First-principles data

According to r2SCAN ΔSCF on r2SCAN+rVV10 geometries, a Hf atom (bonded to 4 N, and to O of the surface) of intact adsorbed Hf(NEtMe)4 on dimerized Si(100) (2×1) fully covered by OH/H pairs, one per dimer, with the OH groups in line along one side of the row (surface coverage 0.42 nm⁻²) (remark: not checked against measurements; the surface is metastable, as it has a lower form; at best metastable, as a reacted form is lower; less sure for a transition metal in a compound) has a core-level Hf 4f7/2 binding-energy shift (relative to Hf bonded to 4 N in gaseous Hf(NEtMe)4) of -0.19 eV, an initial-state part of the Hf 4f7/2 shift (relative to Hf bonded to 4 N in gaseous Hf(NEtMe)4) of 0.76 eV and a final-state (screening) part of the Hf 4f7/2 shift (relative to Hf bonded to 4 N in gaseous Hf(NEtMe)4) of -0.95 eV.

According to HSE06 on r2SCAN geometries, an H atom (neighbours Zn at 1.68 Å (which has 3 O), In at 2.19 Å (4 O); nearest O at 2.73 and 2.93 Å) at an O vacancy holding two H (charge 0; as two H on metals; the missing O was bonded to 2 In and 2 Zn; nearest metals Zn at 1.9 Å, In at 2.2 Å, In at 2.5 Å, Zn at 2.7 Å and Zn at 3.6 Å) in amorphous ternary oxide containing indium and zinc in a mole ratio of 1 to 5 (remark: such values missed their lab check, which had only other elements; a learned potential made the glass) has a quadrupole coupling C_Q of ²H of 0.049 MHz and a field-gradient asymmetry η of 0.32.

At the transition-state theory on rev-vdW-DF2//r2SCAN+rVV10 level, the reaction GeH4(g) → GeH3* + H* (dissociative adsorption; GeH3 goes to the Al atom and H to the N atom) at two top atoms that face each other across a trough (bare Al and bare N) on clean (10-10) surface of AlN (periodic surface cell, 1.23 nm²) (remark: r2SCAN+rVV10 missed its lab check on barriers) shows a log10 of the rate of crossing the barrier in s⁻¹ (from the gas at 1 Torr, per free site, 1100 °C) of 4.0, a log10 of the rate of crossing the barrier in s⁻¹ (from the gas at 1 Torr, per free site, 1350 °C) of 4.0, a log10 of the rate of crossing the barrier in s⁻¹ (from the gas at 1 Torr, per free site, 1600 °C) of 4.0, a log10 of the rate constant of crossing the barrier in s⁻¹ (from the adsorbed state, 1100 °C) of 11.6 and a log10 of the rate constant of crossing the barrier in s⁻¹ (from the adsorbed state, 1350 °C) of 11.8.

At the DD-PBE0 on HSE06 geometries level, Al_Zr–V_O in hafnium zirconium oxide HfZrO4 in Pc, No. 7 (polar orthorhombic phase, Hf and Zr in alternate (001) planes, charge 0, spin 1/2, on the O site with 2 Hf and 2 Zr at a mean 2.19 Å, about C1 symmetry, nucleus: Hf with 6 O at 2.03 to 2.23 Å, 3.52 Å from the atom with the most spin) shows a net spin on the atom (in its Voronoi cell) of 0.185 electrons.

At the RPBE//rev-vdW-DF2 level, the elementary step SiI2N(CH3)2* → N(CH3)2* + SiI2* over Si/Ti-terminated C54-TiSi2(131) with lattice axes ordered a < b < c (remark: an adsorbate has partly split; further bonds break past the saddle) shows an activation barrier from the adsorbed reactant of 0.52 eV.

According to DFT-r2SCAN, an O atom (bonded to 2 In and 1 Ga; 3.10 Å from the defect) at an O vacancy holding one H (charge +1; as H on metal; the missing O was bonded to 3 In; nearest metals In at 2.2 Å, In at 2.5 Å, In at 2.6 Å, In at 2.8 Å and Ga at 3.0 Å) in amorphous ternary oxide containing indium and gallium in a mole ratio of 3 to 1 (remark: such values missed their lab check; a learned potential made the glass) has a quadrupole coupling C_Q of ¹⁷O of 6.14 MHz and a field-gradient asymmetry η of 0.20.

At the r2SCAN+rVV10 level, one Pt atom on free-standing monolayer 1H-MoS2 with two S vacancies, one in each face and as close as they can be, at 4% biaxial tension (remark: not checked against measurements; may not be converged; leaving the opening costs more) shows a barrier to pass through the sheet from where it lands of 0.34 eV.

At the DFT-PBEsol level, vacancy-compensated La-doped Pca2₁ HfO2, La on 6.25% of cation sites and vacancies on 1.56% of O sites ((111) film, -2% biaxial strain, Hf30La2O63 SQS cell, homogeneous polarization switching via the tetragonal phase) (remark: not checked against measurements) shows a switching barrier of 63.6 meV per formula unit, an energy of the reversed state relative to the start, with the dopants left in place of 48.9 meV per formula unit and a spontaneous polarization (half the charge switched along c) of 49.4 μC/cm².

At the HISS level, C on N's site with added H near the interface of Al2O3 on GaN(0001) (distance from interface 1 1.5 Å, within GaN, (0001) Ga-face in contact with Al2O3) (remark: one site in one model; a metastable level in HSE06; its depth differs with its charge; the same calculation in HSE06 missed its lab check) shows a transition level above valence band of GaN (+1/0) of 0.69 eV.

According to r2SCAN+rVV10, the etch step (*As)2(*AsBr)GaBr → the surface without it + GaBr(g) (GaBr leaving; once the site has reacted with 1 Br2) on clean (110) facet of GaAs (supercell cross-section 1.35 nm²) has a zero-point correction to the reaction energy (to the separated products) of -0.05 eV.

According to PBEsol on r2SCAN geometries, vacancy-mediated migration of potassium in ruthenium silicide RuSi in Pm-3m, No. 221 (substitutional on the Si site, paired with V_Si) (remark: not checked against measurements; may not be converged with the cell's size) has a solute-vacancy binding energy (positive if they attract) of -0.45 eV.

At the PW6B95-D3(BJ)//ωB97X-D3(BJ) level, the ligand-exchange pathway from Sn(CH3)4 + AlCl3 to Sn(CH3)3Cl + Al(CH3)Cl2 in the gas phase (remark: not checked against measurements; the saddle lies below the separated products) shows an activation enthalpy at 298 K (from separated reactants, singlet path) of -9.6 kJ/mol.

According to LC-ωPBE-D3(BJ)/SMD//B3LYP-D4, the aqueous Ge(OH)3-Cl + HCl reaction (Ge-Cl cleavage) (3 additional explicit water molecules, 1 M preassociated etchant, associative pathway) (remark: this method missed its lab check; in ωB97M-V/SMD it lies below a neighboring minimum, so is no barrier from that side) has a Gibbs energy of the first transition state relative to the separated reactants (Ge-Cl forms, 25 °C) of 24.7 kJ/mol and a Gibbs energy of the second transition state relative to the separated reactants (Ge-Cl breaks, 25 °C) of 24.8 kJ/mol.

According to r2SCAN+rVV10, initially clean Nb(110) after adsorption of 13.0 Br atoms per nm² (0.92 nm^2 surface supercell) (remark: a rebuilt layer, which a real surface needn't reach; from a provisional projection) has a mean Br-Nb ICOHP (added Br bonded to 3 Nb) of -2.18 eV and a mean Br-Nb bond order ICOBI (added Br bonded to 3 Nb) of 0.35.

At the ωB97M-V/SMD//B3LYP-D4 with no outer waters level, [Fe(C2O4)(OH)(H2O)3]⁻(aq) (octahedral, quintet, ligand bound by 2 carboxyl O; ligand, in any protonation state: oxalate) shows a lowest Wiberg bond order from Fe to the ligand's carboxyl O of 0.15, a highest Wiberg bond order from Fe to the ligand's carboxyl O of 0.18, a Wiberg bond order from Fe to hydroxide of 0.35 and a Wiberg bond order from Fe to water of 0.12.

At the DFT-PBEsol level, the band of the O-H stretch of weakly hydrogen-bonded OH bonded to Si (the higher in wavenumber of 2 such; 2 modes per cell) at the reacting site before the step Sn-O-H* + HfCl4 → Sn-O-HfCl3* + HCl (earlier: SnCl4 binds at O-H and loses Cl as HCl, then H2O replaces the grafted group's Cl with OH, releasing HCl (three times)) on low-cristobalite SiO2(101) (single-silanol coverage: 4.9 nm⁻²) (supercell cross-section 1.6 nm²) shows a mean length of the stretching bonds of 0.978 Å.

At the DFT-r2SCAN level, Sb on W's site in amorphous W39Si23N38 (mean over sites) (remark: not checked against measurements; a learned potential made the glass; some hops end in hardly any well; sites were chosen for an easy hop of the host's atom) shows a barrier to hop into a neighbouring W vacancy of 1.56 eV.

At the HSE06 ΔSCF on r2SCAN geometries level, S on O's site next to Y on Hf's site in monoclinic HfO2 in P21/c (charge +3, on the O site with 3 Hf at 2.04 to 2.14 Å, atom: Y with 6 O at 2.11 to 2.29 Å and 1 S at 3.09 Å, part of the defect) (remark: such values missed their lab check, which had only other elements) shows a core-level Y 3d binding-energy shift (relative to Y on Hf's site at charge -1) of 1.43 eV.

According to transition-state theory with Eckart tunneling on ωB97M-V//ωB97X-D3(BJ), the ligand-exchange pathway from GaF3 + SiCl(CH3)3 to GaClF2 + SiF(CH3)3 in the gas phase (remark: not checked against measurements; overstated, as the saddle lies below the reactants) has a log10 of the reaction probability per collision (100 °C, high-pressure limit) of -0.7, a log10 of the reaction probability per collision (200 °C, high-pressure limit) of -1.6, a log10 of the reaction probability per collision (300 °C, high-pressure limit) of -2.2 and a log10 of the reaction probability per collision (400 °C, high-pressure limit) of -2.6.

According to DFT-r2SCAN, interstitial hydrogen near the Al2O3/Ge(001) heterointerface (2.2 Å into the amorphous Al2O3 from interface 2, the lower (001) face of Ge against Al2O3, bonded to 1 O at charge +1, bonded to 1 O at charge -1) (remark: one site in one model; one charge is only metastable; the H stays a proton, with its electrons on the stack's own atoms; the same calculation in HSE06 missed its lab check) has a transition level above valence band of Ge (+1/0) of 0.83 eV, a transition level above valence band of Ge (+1/-1) of 0.41 eV and a transition level above valence band of Ge (0/-1) of -0.01 eV.

At the DFT-PBEsol level, the band of the Mo-O stretch of O bonded to Co and Mo (one mode per cell) at the reacting site after the step MoO2Cl2 → MoO2Cl* + Cl* on bare Co(0001) (0.8 nm² cell) (remark: not checked against measurements; the product may have lower forms) shows an infrared intensity (per cell, field normal to the surface) of 1.3 km/mol.

At the RPBE//rev-vdW-DF2 level, the decomposition of adsorbed MoF4 to adsorbed MoF3 and adsorbed F on silicon-terminated Mo3Si(110) with 17.7 preadsorbed silicon atoms per square nanometer (cell cross-section 1.35 nm^2) (remark: the surface itself rearranges; the search may have missed a lower arrangement of the layer; no saddle, as the path falls straight to the products; the top lies below the separated reactants or products) shows an energy of the proposed path's top above the adsorbed reactant of -0.11 eV.

At the DFT-PBEsol level, perovskite SrTiO3 with 1 Sr replaced by Na and 1 Ti by Ta in a supercell of 8 formula units (single SQS realization, stress-free, space group Cm, pseudocubic a ≤ b ≤ c, single-domain, 0 K, fixed-strain (clamped) response) (remark: the same calculation in r2SCAN+rVV10 missed its lab check; seems to include a switch that may be irreversible; the cell is polar, so this may be a frozen ferroelectric's response; omits the quantum motion that keeps real SrTiO3 non-polar) shows a permittivity between fields of ±1 MV/cm (along c) of 236, a polarization induced by 1 MV/cm (along c, in the stiffer sense) of 8.73 μC/cm², an energy density stored at 1 MV/cm (along c, in the stiffer sense) of 3.91 J/cm³, a polarization induced by 1 MV/cm (along c, in the softer sense) of 32.84 μC/cm² and an energy density stored at 1 MV/cm (along c, in the softer sense) of 7.21 J/cm³.

According to HSE06-D3//r2SCAN+rVV10, AlEt3 adsorbed on GaN(0001), with OH on three in four of the top Ga atoms and H2O on the rest (0.95 intact molecules per nm²) (remark: not checked against measurements; the slab has an unscreened polarization field; counts from the monomer, though the vapour can be largely dimers; the surface is metastable, as it has a lower form; at best metastable, as a reacted form is lower in r2SCAN+rVV10) has an adsorption energy (negative if bound) of -1.29 eV.